Calculated properties

We ran DFT-r2SCAN on a neutral vacant O site (next to 1 Cd, 3 Mg and 2 Zn) in ZnCdMg2O4 (P4/mmm) (supercell of 32 atoms) and found that its average displacement of first-nearest-neighbor atoms away from the defect site is -0.062 Å and its largest host-atom relaxation distance is 0.694 Å.
When FeNb5 (C2/m) is calculated with PET-OMat-S (machine-learned potential), the arithmetic mean of the Voigt and Reuss shear moduli is 35.99 GPa, the modulus of elasticity (Hill average) is 101.2 GPa, the max. Γ phonon freq. (computed cell) is 234.1 cm^-1, the isotropic Poisson ratio (VRH) is 0.406, the polycrystalline longitudinal sound velocity is 5.197 km s⁻¹ and the polycrystalline transverse sound velocity is 2.067 km s⁻¹.
When a hexagonal NiFeGe(11-20) slab (film thickness 8.0 Å) is calculated with optB88-vdW (remark: not the ground state), the density of states within about 0.2 eV of the Fermi energy is 0.969 states/eV per atom, the spin polarisation in the vicinity of the Fermi level is -56.57 % and the largest local spin magnetic moment μ_spin is 2.536 μB.
We ran DFT-HSE06 on Mn substituting for Cd in CdCN2 (R-3m) (1 in 13) (remark: doubtful: it includes the strain energy of another functional's geometry) and found that its substitution energy is -1.39 eV.
We ran DFT-r2SCAN on an Al5Cu2NiIr2(010) slab (Amm2) (film thickness 8.3 Å) and found that its work function is 4.80 eV.
When Zn2RhIr2Y3Mg (Amm2) is calculated with optB88-vdW, the density of states within about 0.2 eV of the Fermi energy is 0.519 states/eV per atom.
We ran DFT-r2SCAN on a (010) thin film of SnNi2Y2 (approximately 11 Å thick) and found that its density of states within about 0.2 eV of the Fermi energy is 0.656 states/eV per atom.
We ran PBEsol+DMFT on a Cu4MnS5(100) slab (I-4) (film thickness 4.0 Å) and found that its maximum long-time d-shell magnetic moment in the paramagnetic phase is 2.038 μB and its largest instantaneous d-shell magnetic moment is 2.614 μB.
We ran DFT-HSE06 on Hg2Cd2SeTe3 (Pmm2) and found that its computed largest energy gap near the Fermi level is 0.627 eV and its computed HOMO-LUMO gap is 0.627 eV.
When a neutral vacant Ir site (8-fold site) in Ir3FeHf4 (I4/mmm) (supercell of 32 atoms) is calculated with r2SCAN+rVV10, the density of states within about 0.4 eV of the Fermi energy is 0.548 states/eV per atom, the spin polarisation in the vicinity of the Fermi level is 25.61 % and the largest local spin magnetic moment μ_spin is 1.968 μB.
When a Ru2Mg2P(100) slab (P4/mbm) (film thickness 12.0 Å) is calculated with DFT-PBEsol, the density of states within about 0.2 eV of the Fermi energy is 0.442 states/eV per atom.
We ran DFT-PBEsol on the (100) surface of Ag7Cu2 (C2/m) (8.6 Å film) and found that its surface energy is 1.38 J/m².
When a neutral Sr vacancy in Sr2ScRuO6 (C2/m) (30-atom cell, from the pure elements) is calculated with DFT-PBEsol (remark: not the ground state; doubtful), the formation energy is 6.88 eV.
We ran HSE06+D3 on TiZrHf2Se8 (P2) and found that its a-axis lattice constant is 6.282 Å, its length of lattice vector b is 7.400 Å, its cell length c is 6.402 Å, its ρ_calc is 6.293 g/cc, its ⟨dNN⟩ is 2.605 Å and its cell angle beta (conventional cell) is 90.10 degrees.
We ran DFT-PBEsol on a neutral Sn vacancy (next to 4 C) in Sn3Si3C4Ge2 (Cm) (36-atom cell, from the pure elements) (remark: doubtful: the cell isn't fully relaxed) and found that its formation energy is 2.19 eV.
When a CuMgP(001) slab (P4/nmm) (film thickness 18.3 Å) is calculated with LAK (remark: doubtful: it includes the strain energy of another functional's geometry), the surface energy is 0.75 J/m².